CdSiO3 (P21/c) by r2SCAN => mean Bader basin volume (Cd) 14.8 Å³, mean Bader basin volume (Si) 2.8 Å³, mean Bader basin volume (O) 15.3 Å³
Sc3Pt4Si4 (Immm, no. 71) by r2SCAN => mean Bader basin volume (Sc) 10.7 Å³, mean Bader basin volume (Pt) 22.1 Å³, mean Bader basin volume (Si) 14.3 Å³
Th6PdSb2 (P-62m, no. 189) by r2SCAN+rVV10 => mean Bader basin volume (Th) 28.6 Å³, mean Bader basin volume (Pd) 25.8 Å³, mean Bader basin volume (Sb) 32.0 Å³
Pd2PtSb (P4/mmm, no. 123) by r2SCAN => mean Bader basin volume (Pd) 15.4 Å³, mean Bader basin volume (Pt) 18.2 Å³, mean Bader basin volume (Sb) 16.6 Å³
YCdIO6 (P-31c, no. 163) by r2SCAN => mean Bader basin volume (Y) 12.8 Å³, mean Bader basin volume (Cd) 15.3 Å³, mean Bader basin volume (I) 8.4 Å³, mean Bader basin volume (O) 14.1 Å³
MgZn10In (Pmmm) by r2SCAN => mean Bader basin volume (Mg) 7.4 Å³, mean Bader basin volume (Zn) 16.6 Å³, mean Bader basin volume (In) 23.8 Å³
MgTa2Co3Sb3 (Cc, no. 9) by r2SCAN => mean Bader basin volume (Mg) 5.7 Å³, mean Bader basin volume (Ta) 15.4 Å³, mean Bader basin volume (Co) 15.4 Å³, mean Bader basin volume (Sb) 24.6 Å³
Ca5MgCl12 (C2/m, no. 12) by r2SCAN+rVV10 => mean Bader basin volume (Ca) 13.1 Å³, mean Bader basin volume (Mg) 5.7 Å³, mean Bader basin volume (Cl) 33.5 Å³
CaCu2S2 (P-3m1, no. 164) by r2SCAN => mean Bader basin volume (Ca) 12.6 Å³, mean Bader basin volume (Cu) 13.2 Å³, mean Bader basin volume (S) 23.2 Å³
La6CoRuIn2 (Fm-3m, no. 225) by r2SCAN => mean Bader basin volume (La) 27.2 Å³, mean Bader basin volume (Co) 19.9 Å³, mean Bader basin volume (Ru) 25.3 Å³, mean Bader basin volume (In) 51.3 Å³
ordered CaPtAs0.5P0.5 (Pmc21, no. 26) by r2SCAN => mean Bader basin volume (Ca) 13.5 Å³, mean Bader basin volume (Pt) 25.7 Å³, mean Bader basin volume (As) 24.4 Å³, mean Bader basin volume (P) 20.6 Å³
Mg2Pd4CuSb (R-3m, no. 166) by r2SCAN => mean Bader basin volume (Mg) 5.4 Å³, mean Bader basin volume (Pd) 20.3 Å³, mean Bader basin volume (Cu) 13.2 Å³, mean Bader basin volume (Sb) 20.1 Å³
RbPuBrCl3 (C2/m) by r2SCAN+U => mean Bader basin volume (Rb) 29.8 Å³, mean Bader basin volume (Pu) 20.7 Å³, mean Bader basin volume (Br) 37.6 Å³, mean Bader basin volume (Cl) 33.7 Å³
Cu2V3Sb(PO4)6 (P1, no. 1) by r2SCAN+U => mean Bader basin volume (Cu) 12.4 Å³, mean Bader basin volume (V) 7.6 Å³, mean Bader basin volume (Sb) 8.3 Å³, mean Bader basin volume (P) 2.8 Å³, mean Bader basin volume (O) 15.3 Å³
C9H11Cl3N2O5 (P-1, no. 2) by r2SCAN+rVV10 => mean Bader basin volume (C) 8.9 Å³, mean Bader basin volume (H) 4.3 Å³, mean Bader basin volume (O) 17.1 Å³, mean Bader basin volume (N) 9.9 Å³, mean Bader basin volume (Cl) 27.4 Å³
Sr3CuTa2O9 (C2/m) by r2SCAN+U => mean Bader basin volume (Sr) 16.4 Å³, mean Bader basin volume (Cu) 8.6 Å³, mean Bader basin volume (Ta) 8.8 Å³, mean Bader basin volume (O) 13.2 Å³
Sc2Mg2Ag2AuZn (P-4m2, no. 115) by r2SCAN => mean Bader basin volume (Sc) 11.7 Å³, mean Bader basin volume (Mg) 6.2 Å³, mean Bader basin volume (Ag) 27.4 Å³, mean Bader basin volume (Au) 30.9 Å³, mean Bader basin volume (Zn) 25.7 Å³
Sr5Ir2Zn5 (C2/m) by r2SCAN => mean Bader basin volume (Sr) 21.5 Å³, mean Bader basin volume (Ir) 32.3 Å³, mean Bader basin volume (Zn) 30.7 Å³
RaSbO2Cl (Cmcm, no. 63) by r2SCAN => mean Bader basin volume (Ra) 28.7 Å³, mean Bader basin volume (Sb) 21.3 Å³, mean Bader basin volume (O) 15.2 Å³, mean Bader basin volume (Cl) 31.9 Å³
Sc3NiCu2Zn3 (P-62m, no. 189) by r2SCAN => mean Bader basin volume (Sc) 11.4 Å³, mean Bader basin volume (Ni) 16.4 Å³, mean Bader basin volume (Cu) 20.4 Å³, mean Bader basin volume (Zn) 17.1 Å³
CaMg2N2 (P-3m1, no. 164) by r2SCAN => mean Bader basin volume (Ca) 12.3 Å³, mean Bader basin volume (Mg) 5.3 Å³, mean Bader basin volume (N) 21.2 Å³
K3Y2BiO6 (C2/m) by r2SCAN => mean Bader basin volume (K) 18.6 Å³, mean Bader basin volume (Y) 12.8 Å³, mean Bader basin volume (Bi) 18.9 Å³, mean Bader basin volume (O) 16.2 Å³
SmCrGe3 (P63/mmc, no. 194) by r2SCAN => mean Bader basin volume (Sm) 18.5 Å³, mean Bader basin volume (Cr) 11.9 Å³, mean Bader basin volume (Ge) 21.3 Å³
LaCuZn (Pmma) by r2SCAN => mean Bader basin volume (La) 23.2 Å³, mean Bader basin volume (Cu) 20.0 Å³, mean Bader basin volume (Zn) 21.6 Å³
ordered Ba0.5Ca0.5PtSn2 (Amm2, no. 38) by r2SCAN => mean Bader basin volume (Ba) 26.2 Å³, mean Bader basin volume (Ca) 15.9 Å³, mean Bader basin volume (Pt) 27.0 Å³, mean Bader basin volume (Sn) 27.0 Å³
ordered Rb1.5Na0.5WO4 (P-3m1, no. 164) by r2SCAN => mean Bader basin volume (Rb) 25.4 Å³, mean Bader basin volume (Na) 8.7 Å³, mean Bader basin volume (W) 11.6 Å³, mean Bader basin volume (O) 18.8 Å³
Ca5Ga2Sb6 (Pbam, no. 55) by r2SCAN+rVV10 => mean Bader basin volume (Ca) 14.9 Å³, mean Bader basin volume (Ga) 20.7 Å³, mean Bader basin volume (Sb) 42.9 Å³
Ca4In5Ga2 (P2/m, no. 10) by r2SCAN => mean Bader basin volume (Ca) 15.0 Å³, mean Bader basin volume (In) 34.2 Å³, mean Bader basin volume (Ga) 27.8 Å³
ordered Mg0.2Cd0.8Te (I-4m2, no. 119) by r2SCAN+rVV10 => mean Bader basin volume (Mg) 7.7 Å³, mean Bader basin volume (Cd) 24.6 Å³, mean Bader basin volume (Te) 47.6 Å³
Pt5Ge (C2/m, no. 12) by r2SCAN => mean Bader basin volume (Pt) 16.1 Å³, mean Bader basin volume (Ge) 11.8 Å³
Sc4AlSnN2 (P-6m2, no. 187) by r2SCAN => mean Bader basin volume (Sc) 10.8 Å³, mean Bader basin volume (Al) 29.1 Å³, mean Bader basin volume (Sn) 30.3 Å³, mean Bader basin volume (N) 14.8 Å³
BiAuIn4Se8 (R3m) by r2SCAN+rVV10 => mean Bader basin volume (Bi) 23.1 Å³, mean Bader basin volume (Au) 28.4 Å³, mean Bader basin volume (In) 18.4 Å³, mean Bader basin volume (Se) 31.5 Å³